Simulation summary

Q: What does r²SCAN give for MnPt4Li3 (Pmmm)?
A: The formation enthalpy is -0.6 eV/atom.

Q: What does GGA-PBEsol give for Co<sub>6</sub>In<sub>2</sub>SnSb (P-6m2, #187)?
A: The formation enthalpy is 0.1 eV/atom.

Task: estimate the GGA-PBEsol result for GeIn<sub>2</sub>S<sub>4</sub> (I-4m2, #119).
Answer: formation enthalpy -0.4 eV/atom

Q: What does GGA-PBEsol give for Bi<sub>2</sub>VAsO<sub>8</sub> (I-4, #82)?
A: The formation enthalpy is -1.7 eV/atom.

Q: What does r²SCAN give for Hf<sub>3</sub>PdSi<sub>3</sub> (C2/m, #12)?
A: The formation enthalpy is -0.9 eV/atom.

Q: What does HSE give for BaRh3Sn2 (P6/mmm)?
A: The formation enthalpy is -0.7 eV/atom.

Q: What does GGA-PBEsol give for ScMoN<sub>2</sub> (Pmm2, #25)?
A: The formation enthalpy is -1.1 eV/atom.

Q: What does HSE give for Cd<sub>2</sub>Ga<sub>2</sub>Sn<sub>3</sub> (C2/c, #15) (75% unlike-species pairs, P-1 ordering) (remark: doubtful: it includes the strain energy of another functional's geometry)?
A: The formation enthalpy is 0.1 eV/atom.

Q: What does OFR2 give for C6H18N8O6Te2 (P-1) (remark: doubtful: it includes the strain energy of another functional's geometry)?
A: The formation enthalpy is -0.4 eV/atom.

Q: What does GGA-PBEsol give for HfTa<sub>2</sub>AlC<sub>4</sub> (P1, #1) (58% unlike-species pairs, P1 ordering)?
A: The formation enthalpy is -0.5 eV/atom.

Q: What does PET-MAD-S 1.6 (machine-learned potential) give for In5GaAlSb7 (R3m)?
A: The formation enthalpy is 0.0 eV/atom.

Task: estimate the r²SCAN result for ordered ScAs<sub>0.5</sub>Sb<sub>0.5</sub> (Imma, #74).
Answer: formation enthalpy -1.3 eV/atom

Q: What does r²SCAN give for PtNi6Cu (P4/mmm)?
A: The formation enthalpy is 0.0 eV/atom.

Q: What does GGA-PBEsol give for Ca<sub>4</sub>CdPb<sub>2</sub> (R-3m, #166)?
A: The formation enthalpy is -0.5 eV/atom.

Task: estimate the HSE result for In<sub>2</sub>AgSb (P4/mmm, #123).
Answer: formation enthalpy 0.1 eV/atom

Task: estimate the r²SCAN+D4 result for BeO<sub>2</sub> (Pa-3, #205).
Answer: formation enthalpy -1.6 eV/atom